First-principles data

twofold-coordinated O with a dangling bond (bonded to two Hf) near the a-HfO₂/monolayer-MoS₂ interface, z = 1.5 Å into amorphous HfO₂, with z = 0 at interface 2
functional: TASK
remark: one site in one model; a metastable level in HSE06; the same calculation in HSE06 missed its lab check
transition level above valence band of monolayer MoS2 (+1/0): 0.10 eV
transition level above valence band of monolayer MoS2 (0/-1): 0.13 eV

H interstitial near the amorphous Al₂O₃/monolayer MoS₂ interface, depth of 5.7 Å in amorphous Al₂O₃ from interface 2, 1 O neighbor(s) in charge state +1, 2 Al neighbor(s) in charge state -1
functional: r2SCAN+rVV10
remark: one site in one model; one charge is only metastable; its depth differs with its charge; the same calculation in HSE06 missed its lab check
transition level above valence band of monolayer MoS2 (+1/0): 3.94 eV
transition level above valence band of monolayer MoS2 (+1/-1): 2.04 eV